## C54 TiSi<sub>2</sub> (Fddd), (001)-plane biaxial strain: +2%
PBE results
longest center-to-vertex distance in the Si coordination polyhedron: 2.852 angstrom
strain along the (001) plane normal: -0.471 %

## TiHf<sub>2</sub>SiO<sub>8</sub> (Cmm2), (100)-plane biaxial strain: +2%
PBE results
longest center-to-vertex distance in the Si coordination polyhedron: 1.986 angstrom
strain along the (100) plane normal: -0.649 %

## HfZrSiO<sub>6</sub> (P2), uniaxial strain ε = +3% along [010]
PBEsol results
longest center-to-vertex distance in the Si coordination polyhedron: 1.633 angstrom
mean lateral strain ε<sub>lat</sub>: -1.329 %

## GeSi4C4Sn (Imm2), -1% biaxial strain in the (001) plane
PBE results
longest center-to-vertex distance in the Si coordination polyhedron: 1.958 angstrom
strain along the (001) plane normal: 0.678 %

## ordered Hf<sub>0.25</sub>Ti<sub>0.75</sub>Si (P2<sub>1</sub>/m), (001)-plane biaxial strain: +3%
PBE results
longest center-to-vertex distance in the Si coordination polyhedron: 2.871 angstrom
strain along the (001) plane normal: -1.606 %

## HfSiO<sub>4</sub> (P2), uniaxial strain ε = -2.25% along [010]
r2SCAN results
longest center-to-vertex distance in the Si coordination polyhedron: 1.628 angstrom
mean lateral strain ε<sub>lat</sub>: 0.975 %

## SnGeSi<sub>2</sub>O<sub>8</sub> (Cmm2), uniaxial strain ε = -3% along [100]
PBE results
longest center-to-vertex distance in the Si coordination polyhedron: 1.902 angstrom
mean lateral strain ε<sub>lat</sub>: 0.419 %

## ordered TiSi<sub>0.5</sub>Ge<sub>0.5</sub> (Pmmm), (001)-plane biaxial strain: +3%
PBE results
longest center-to-vertex distance in the Si coordination polyhedron: 2.880 angstrom
strain along the (001) plane normal: -4.934 %

## NiCo<sub>3</sub>Si<sub>8</sub> (C2/m), (001)-plane biaxial strain: -1%
PBEsol results
longest center-to-vertex distance in the Si coordination polyhedron: 2.334 angstrom
strain along the (001) plane normal: 1.013 %

## Si<sub>4</sub>C<sub>3</sub>Ge (Pmm2), at a pressure of 2 GPa
rev-vdW-DF2 results
longest center-to-vertex distance in the Si coordination polyhedron: 2.433 angstrom
volume change: -2.813 %

## PbSiGe<sub>2</sub> (Pmm2), uniaxial strain ε = -1.6% along [100]
PBEsol results
longest center-to-vertex distance in the Si coordination polyhedron: 2.635 angstrom
mean lateral strain ε<sub>lat</sub>: 0.442 %

## ZnMgSiO<sub>4</sub> (I2<sub>1</sub>2<sub>1</sub>2<sub>1</sub>)
PBEsol results
longest center-to-vertex distance in the Si coordination polyhedron: 1.651 angstrom

## GeSi3O8 (Fmm2)
r2SCAN results
longest center-to-vertex distance in the Si coordination polyhedron: 1.613 angstrom

## MoTi<sub>3</sub>Si<sub>4</sub> (Pmmm), (010)-plane biaxial strain: -1.5%
PBEsol results
longest center-to-vertex distance in the Si coordination polyhedron: 2.881 angstrom
strain along the (010) plane normal: 1.920 %

## MnP-type PtSi
PBE results
longest center-to-vertex distance in the Si coordination polyhedron: 2.890 angstrom

## SiCO<sub>4</sub> (Cmmm)
PBE+D3(BJ) results
longest center-to-vertex distance in the Si coordination polyhedron: 1.668 angstrom